Computed values

formula & space group & system & theory & remark & result \\
\hline
CuScHfSe4 & Imma & Se vacancy, Wyckoff position 8i (0.24, 0.25, 0.01) & r2SCAN with HSE06 band edges & further charges may be stable & ε(+2/+1) − Ev 0.57 eV; Ec − ε(+2/+1) 0.02 eV; ε(+1/0) − Ev 0.58 eV; Ec − ε(+1/0) 0.01 eV \\
Bi2P4O13 & C2/c & La substituting for Bi & r2SCAN with HSE06 band edges & further charges may be stable & ε(+1/0) − Ev 1.08 eV; Ec − ε(+1/0) 5.25 eV \\
Sr3B2S6 & C2/c & Sr vacancy, site 4e at 0 0.02 0.25 & r2SCAN with HSE06 band edges & - & ε(-1/-2) − Ev 1.21 eV; Ec − ε(-1/-2) 2.09 eV \\
AlTaO4 & C2/m & Ta on the Al site & HSE06 hybrid DFT & - & ε(+2/+1) − Ev 4.29 eV; Ec − ε(+2/+1) 1.46 eV; ε(+1/0) − Ev 4.67 eV; Ec − ε(+1/0) 1.07 eV; ε(0/-1) − Ev 5.20 eV; Ec − ε(0/-1) 0.54 eV \\
ZnRhF5 & C2/c & Zn vacancy & r2SCAN with HSE06 band edges & further charges may be stable & ε(-1/-2) − Ev 1.97 eV; Ec − ε(-1/-2) 1.26 eV \\
SrC2O2N2 & R3c & interstitial H & r2SCAN with HSE06 band edges & - & ε(+1/-1) − Ev 3.37 eV; Ec − ε(+1/-1) 2.01 eV \\
CaIn2P2 & P63/mmc & Ge on P's site & r2SCAN with HSE06 band edges & - & ε(0/-1) − Ev 0.01 eV; Ec − ε(0/-1) 1.11 eV \\
InPS4 & I-4 & F substituting for S & HSE06 hybrid DFT & - & ε(+1/-1) − Ev 2.16 eV; Ec − ε(+1/-1) 1.34 eV \\
titanite (CaTiSiO5) & C2/c & Ti vacancy & r2SCAN with HSE06 band edges & - & ε(+4/+3) − Ev 1.10 eV; Ec − ε(+4/+3) 3.59 eV; ε(+3/+2) − Ev 1.45 eV; Ec − ε(+3/+2) 3.24 eV; ε(+2/+1) − Ev 1.45 eV; Ec − ε(+2/+1) 3.24 eV \\
kawazulite (Bi2Te2Se) & - & H at an interstitial site & DD-RSH-CAM & - & ε(+1/0) − Ev 0.58 eV; Ec − ε(+1/0) 0.00 eV \\
orthorhombic CaZrO3 & Pnma & native O interstitial & HSE06 hybrid DFT & - & ε(+3/+2) − Ev 0.21 eV; Ec − ε(+3/+2) 5.45 eV; ε(+2/0) − Ev 0.88 eV; Ec − ε(+2/0) 4.78 eV; ε(0/-2) − Ev 2.85 eV; Ec − ε(0/-2) 2.81 eV \\
ScTaO4 & Pnc2 & H at an interstitial site & HSE06 hybrid DFT & - & ε(+1/-1) − Ev 4.70 eV; Ec − ε(+1/-1) 0.54 eV \\
SnTa2O6 & C2/c & Ni on Ta's site & HSE06 hybrid DFT & further charges may be stable & ε(-2/-3) − Ev 0.53 eV; Ec − ε(-2/-3) 2.51 eV \\
Cd4Se3S & Pmn2_1 & native Se interstitial & HSE06 hybrid DFT & - & ε(+2/+1) − Ev 0.03 eV; Ec − ε(+2/+1) 1.69 eV; ε(+1/0) − Ev 0.51 eV; Ec − ε(+1/0) 1.21 eV \\
GaAl3As4 & P-43m & Si substituting for Al & HSE06 hybrid DFT & - & ε(+1/0) − Ev 1.88 eV; Ec − ε(+1/0) 0.02 eV \\
BaWO4-II & - & Cl substituting for O, 4e site (0.14, 0.75, 0.71) & r2SCAN with HSE06 band edges & further charges may be stable & ε(+1/0) − Ev 3.86 eV; Ec − ε(+1/0) 1.28 eV \\